Simulation summary

Within r2SCAN+rVV10, YNbPd2Se5 (No. 1) is found to have a mean atomic volume of 23.0 Å3/atom.
MgGeO2 (No. 29) (nonmagnetic calculation) was studied in r²SCAN, where its mean atomic volume equals 15.6 Å3/atom.
Mn2NF (P-3m1) was studied in r²SCAN, where its mean atomic volume equals 13.3 Å3/atom.
NiInC (No. 6) was studied in r²SCAN, where its mean atomic volume equals 15.2 Å3/atom.